First-principles data

| crystal | functional | remark | log10 of the desorption rate constant in s⁻¹ (200 °C) | log10 of the desorption rate constant in s⁻¹ (300 °C) | log10 of the desorption rate constant in s⁻¹ (400 °C) |
|---|---|---|---|---|---|
| Al(CH<sub>3</sub>)<sub>3</sub>_ads on rhodium (111) | detailed balance with unit sticking on optB88-vdW//rev-vdW-DF2 | the same calculation in rev-vdW-DF2 missed its lab check on binding energies | -4.5 | -0.6 | 2.1 |
| atomic Cl adsorbed on Si-terminated hexagonal MoSi2(10-11) | detailed balance with unit sticking on rev-vdW-DF2 | this method missed its lab check on binding energies | -23.3 | -16.7 | -12.1 |
| MoCl<sub>5</sub>_ads on molybdenum (321) | detailed balance with unit sticking on rev-vdW-DF2 | this method missed its lab check on binding energies; some starts fell apart, so it may be short-lived | -55.7 | -42.9 | -33.9 |
| CH<sub>3</sub>CH(CH<sub>3</sub>)CHC(CH<sub>3</sub>)CH<sub>3</sub>_ads on ruthenium (10-11) | detailed balance with unit sticking on optB88-vdW//rev-vdW-DF2 | the same calculation in rev-vdW-DF2 missed its lab check on binding energies | 2.9 | 5.7 | 7.6 |